First-principles data

compound, symmetry, functional, r2SCAN band gap without spin-orbit coupling [eV]
K2PtCl6, I4/m, r²SCAN, 1.98